First-principles data

The reaction Si-O + HCl → Si-Cl + H-O of one molecule with one Si-O bond in a-SiOₓ (x = 1.5, Si44O66 model) (one site picked for a low-lying product, d(Si–O) = 1.63 Å, ∠Si–O–Si = 153°, attacked Si bound to 4 O, leaving O to 2 Si) was studied in transition-state theory on r2SCAN+rVV10 (remark: not checked against measurements; the glass is a bond-switching model; no tunnelling or back reaction), where its base-10 logarithm of the ZPE-inclusive rate prefactor in s⁻¹ at 900 °C equals 12.4.
Within transition-state theory on r2SCAN+rVV10, the reaction Si-O + HBr → Si-Br + H-O of one molecule with one Si-O bond in amorphous Si42C10O64 cell representing H-free SiOC with 9 at.% C (for one representative 1.66 Å Si–O bond, attacked Si coordinated by 3 O and 1 C, leaving O by 2 Si, Si–O–Si angle 129°) (remark: not checked against measurements; the glass is a bond-switching model; rough, as the saddle's unstable mode wasn't resolved; the attacked bond doesn't fully break; no tunnelling or back reaction) is found to have a base-10 logarithm of the ZPE-inclusive rate prefactor in s⁻¹ at 900 °C of 11.2.
Within transition-state theory on r2SCAN+rVV10, the reaction Si-O + H2S → Si-SH + H-O of one molecule with one Si-O bond in porous OSG low-k dielectric (SiCOH) with Si:CH3 = 3:2 (represented by Si27C18O45H54) (for one representative 1.61 Å Si–O bond, attacked Si coordinated by 4 O, leaving O by 2 Si, Si–O–Si angle 149°) (remark: not checked against measurements; the glass is a bond-switching model; rough, as the saddle's unstable mode wasn't resolved; no tunnelling or back reaction) is found to have a base-10 logarithm of the ZPE-inclusive rate prefactor in s⁻¹ at 900 °C of 10.7.
Within transition-state theory on r2SCAN+rVV10, the reaction W-O + NH3 → W-NH2 + H-O of one molecule with one W-O bond in WO3 (amorphous) (single 1.94 Å bond picked for low TS energy, attacked W 5-fold coordinated by O, leaving O 2-fold coordinated by W, bond angle at that O 105°) (remark: not checked against measurements; a learned potential made the glass; other bonds change too; its cells are open ones, with large voids; no tunnelling or back reaction) is found to have a base-10 logarithm of the ZPE-inclusive rate prefactor in s⁻¹ at 25 °C of 15.0, a base-10 logarithm of the ZPE-inclusive rate prefactor in s⁻¹ at 400 °C of 13.6 and a base-10 logarithm of the ZPE-inclusive rate prefactor in s⁻¹ at 900 °C of 13.2.